We ran PBEsol on GaAlP2 (11-20) (#160) (5.8 Å thick film) and found that its conduction band minimum below the vacuum level is 5.18 eV.

When SiGeO4 (#20) is calculated with PBE, the average high-frequency dielectric constant is 2.534 and the long-wavelength index of refraction (isotropic average) is 1.592.